Calculations on monoclinic Al10As5P3Sb2 (#6) with DFT-PBEsol yield a cell volume per atom of 18.5 Å^3/atom.
With r2SCAN+D3(BJ)-ATM, we obtain for a neutral N interstitial in Nb2RuPd5 (Pbam) (32-atom cell, from the pure elements) a defect formation enthalpy ΔH_f of 0.67 eV.
Calculations on Ga4B4P5TeSb2 (P1) (far pair) with SevenNet-l3i5 (machine-learned potential) (remark: doubtful: it relaxed to a cell whose proportions differ from the given one's by over 8%) yield a binding energy E_b of the defect pair (negative for attraction) of -0.002 eV.
Calculations on rhombohedral IrCo (#166) with DFT-HSE06 yield a calculated band gap of 0.00 eV.
Calculations on a neutral Au interstitial in Sr2Au2Sb (C2/m) (30-atom cell) with DFT-r2SCAN yield a N(E) within ~0.4 eV of E_F of 0.347 states/eV per atom.
Calculations on the hexagonal UCuGa(11-20) surface (#194) (9.1 Å film) with DFT (LDA) yield a workfunction of 4.14 eV.
Calculations on neutral interstitial Zn (Zn_i) in orthorhombic ScPtZn (#63) (36-atom cell) with DFT-HSE06 yield a N(E) within ~0.4 eV of E_F of 0.349 states/eV per atom.
Calculations on tetragonal LaPtPdGa2 (#129) with DFT-r2SCAN yield a cell parameter a of 4.423 Å, a c-axis length of 10.01 Å, a ρ of 9.837 g/cm^3, a ⟨d_NN⟩ of 2.676 Å and a closest atom–atom distance of 2.487 Å.
With DFT (LDA), we obtain for Cd2ZnSeTe2 (Cm) a calculated direct band gap of 0.509 eV.
With r2SCAN+SOC, we obtain for the monoclinic Pd4Cu3Sn2(100) surface (#12) (8.0 Å film) (remark: doubtful: it includes the strain energy of another functional's geometry) a surface energy of 1.37 J/m².
Calculations on the tetragonal YCoRuGe2(100) surface (#119) (8.1 Å film) with DFT-r2SCAN (remark: doubtful: it includes the strain energy of another functional's geometry) yield a surface energy of 1.99 J/m².
With rVV10, we obtain for monoclinic Bi5SbSe3Te6 (#8) an E_form of -0.26 eV/atom.